Computed values

Task: estimate the r2SCAN result for cubic BiNi₆Y₁₂ [No. 204].
Answer: calculated Eg (with SOC) 0.00 eV

Q: What does r2SCAN give for CsK2CdH5 [I4/mcm]?
A: The mean atoms-in-molecules (AIM) charge on Cs is 0.76 e, the mean atoms-in-molecules (AIM) charge on K is 0.81 e, the mean atoms-in-molecules (AIM) charge on Cd is 0.51 e and the mean atoms-in-molecules (AIM) charge on H is -0.58 e.

Task: estimate the r2SCAN+rVV10 result for triclinic C₂₀H₂₈AuS₆ [No. 2].
Answer: visible light transmittance of a 10 nm film 95 %, hyperbolic window width 0.21 eV and interband ε2 averaged over 800–2500 nm 1.6

Q: What does r2SCAN+rVV10 give for tetragonal InSr₂BaO [No. 123]?
A: The EFG tensor eigenvalue Vzz for Ba is -8.93 ×10²¹ V/m², the asymmetry parameter of the electric field gradient at Ba is 0.38, the modulus of the barium nuclear quadrupole coupling e²Qq/h is 51.0 MHz, the highest zero-field quadrupole resonance frequency of the Ba nuclei is 26.1 MHz, the EFG tensor eigenvalue Vzz for Sr is -9.44 ×10²¹ V/m² and the asymmetry parameter of the electric field gradient at Sr is 0.05.

Task: estimate the r2SCAN result for monoclinic Mo₂Gd₂C₃ [No. 12].
Answer: L* (CIELAB colour) 72, CIE a* 3, b* (CIELAB color) 4 and CIELAB chroma C* 5

Task: estimate the r2SCAN result for tetragonal Ga₃Pt₄ScY₂ [No. 115].
Answer: Y-4d N(EF) per eV per Y atom 0.89, Sc-3d N(EF) per eV per Sc atom 0.80, Pt-5d N(EF) per eV per Pt atom 0.20, Ga-4s N(EF) per eV per Ga atom 0.037 and Ga-4p N(EF) per eV per Ga atom 0.47

Q: What does r2SCAN give for tetragonal CuNi₂Mg₂Sc₅ [No. 127]?
A: The imaginary part of the interband dielectric function at 3 eV is 9.5 and the imaginary part of the interband dielectric function at 5 eV is 6.7.

Task: estimate the r2SCAN+rVV10 result for trigonal C₄H₁₂Cl₉NW₃ [No. 164].
Answer: energy above the hull (EAH) 74 meV atom⁻¹, cohesive energy Ec 4.04 eV per atom, calculated density 3.77 g/cc and E_form (SOC) -0.566 eV per atom

Task: estimate the r2SCAN result for Sc2MoMn [P4mm].
Answer: mean atoms-in-molecules (AIM) charge on Sc 1.01 e, mean atoms-in-molecules (AIM) charge on Mo -1.16 e and mean atoms-in-molecules (AIM) charge on Mn -0.86 e

Q: What does r2SCAN give for cubic BeAu [No. 198]?
A: The mean atoms-in-molecules (AIM) charge on Au is -1.57 e and the mean atoms-in-molecules (AIM) charge on Be is 1.57 e.

Task: estimate the HSE06 result for rhombohedral TcAg₂I₆ [No. 148].
Answer: calculated electronic band gap 1.31 eV

Q: What does r2SCAN give for rhombohedral PtMnTi₂Sb₂ [No. 160]?
A: The minimum Ti–Mn interatomic distance is 2.57 angstrom, the minimum Mn–Sb interatomic distance is 2.58 angstrom and the minimum Ti–Pt interatomic distance is 2.66 angstrom.

Task: estimate the r2SCAN result for monoclinic Mo₂LaO₇F [No. 13].
Answer: average Bader volume of La 18.7 Å³, average Bader volume of Mo 9.8 Å³, average Bader volume of O 16.4 Å³ and average Bader volume of F 18.5 Å³

Q: What does r2SCAN give for tetragonal MnK₃H₅ [No. 140]?
A: The electron density-of-states effective mass is 3.6 m0, the conduction-band effective DOS at room temperature is 1.7e+20 per cm³, the energy difference from the first conduction band to the next with the same spin is 0.01 eV, the effective mass of holes is 16 m0, the hole DOS mass mdh is 26 m0 and the 300 K effective density of valence-band states NV is 3.4e+21 per cm³.

Q: What does r2SCAN give for Rb2Pu2O5 [P4/mmm]?
A: The CBM effective mass is 5.70 m0.

Task: estimate the r2SCAN result for trigonal Ir₂VTi₃ [No. 164].
Answer: real relative permittivity (n² − k²) at 633 nm 8.7 and optical dielectric constant (imaginary part, 633 nm) 36

Q: What does HSE06 give for orthorhombic UNiCaS₃ [No. 63]?
A: The calculated Eg (direct) is 1.15 eV.

Task: estimate the r2SCAN result for hexagonal MnNiGa [P63/mmc].
Answer: calculated electronic band gap 0.00 eV

Q: What does r2SCAN give for monoclinic Au₄CuMg [No. 12]?
A: The mean atoms-in-molecules (AIM) charge on Mg is 1.65 e, the mean atoms-in-molecules (AIM) charge on Cu is 0.32 e and the mean atoms-in-molecules (AIM) charge on Au is -0.49 e.

Q: What does r2SCAN give for orthorhombic Pd₈Sc₂Si [No. 71]?
A: The average Bader volume of Sc is 9.9 Å³, the average Bader volume of Pd is 18.0 Å³ and the average Bader volume of Si is 9.7 Å³.

Task: estimate the r2SCAN result for orthorhombic Ga₂Ti₄Zr [No. 65].
Answer: 4p orbital population per Ga atom (occupied states) 2.5 and occupied Ga 4p band centre relative to EF -2.39 eV

Task: estimate the r2SCAN result for trigonal PtPdSb₂ [No. 164].
Answer: absorption cross section per unit volume of a small sphere in water from 400 to 700 nm 21 μm²/μm³ and absorption cross section per unit volume of a small sphere in water from 700 to 1350 nm 3.9 μm²/μm³

Q: What does r2SCAN give for orthorhombic IrMo₂Nb₃ [No. 65]?
A: The unscreened free-electron (Drude) plasma energy is 4.91 eV, the minimum unscreened ħω_p over polarizations is 4.61 eV, the lowest bulk plasmon energy is 11.70 eV, the plasmonic FOM (−Re ε/Im ε) at 633 nm is 0.26, the solar absorptance αs (opaque) is 34 % and the visible light transmittance of a 10 nm film is 12 %.

Q: What does r2SCAN shifted to the HSE06 gap + spin-orbit coupling give for monoclinic BiOF [No. 14]?
A: The static index of refraction (electronic only) is 2.10, the optical permittivity ε_opt is 4.40, the refractive index at a wavelength of 589 nm is 2.18, the long-wavelength birefringence is 0.063, the Δn at 589 nm is 0.089 and the Abbe number Vd is 18.
In experiments on BiOF (zavaritskite, P4/nmm), the refractive index is 2.213 (at 589 nm).

Q: What does r2SCAN+rVV10 give for orthorhombic WRb₂Se₄ [No. 62]?
A: The EFG tensor eigenvalue Vzz for W is 3.21 ×10²¹ V/m² and the asymmetry parameter of the electric field gradient at W is 0.40.

Q: What does r2SCAN+rVV10 give for tetragonal AlAg₂BaTe₄ [No. 121]?
A: The calculated Eg (with SOC) is 0.00 eV.

Q: What does r2SCAN+U+rVV10 give for monoclinic PuCuCsCl₆ [No. 5]?
A: The Pu 5f-band center vs. VBM (occupied states) is -1.46 eV, the 3p orbital population per Cl atom (occupied states) is 5.4 and the Cl 3p-band center vs. VBM (occupied states) is -2.49 eV.

Task: estimate the HSE06 result for Ba4HfRu3O12 [R-3m].
Answer: calculated electronic band gap 1.35 eV

Q: What does r2SCAN give for rhombohedral Al₅Mo [No. 167]?
A: The real relative permittivity (n² − k²) at 633 nm is 11 and the optical dielectric constant (imaginary part, 633 nm) is 27.

Q: What does r2SCAN+rVV10 give for monoclinic TaTl₂LiS₄ [No. 5]?
A: The average Bader volume of Li is 4.1 Å³, the average Bader volume of Tl is 30.0 Å³, the average Bader volume of Ta is 14.5 Å³ and the average Bader volume of S is 32.4 Å³.

Q: What does r2SCAN give for CsRh5Se8 [C2/m]?
A: The electron density-of-states effective mass is 3.7 m0, the conduction-band effective DOS at room temperature is 1.8e+20 per cm³, the gap to the next-higher conduction band is 0.22 eV, the effective mass of holes is 1.2 m0, the hole DOS mass mdh is 1.9 m0 and the 300 K effective density of valence-band states NV is 6.4e+19 per cm³.

Q: What does r2SCAN give for tetragonal AgPd₂Mn [No. 123]?
A: The Mn-3d N(EF) per eV per Mn atom is 0.18, the Pd-4d N(EF) per eV per Pd atom is 0.15 and the Ag-4d N(EF) per eV per Ag atom is 0.065.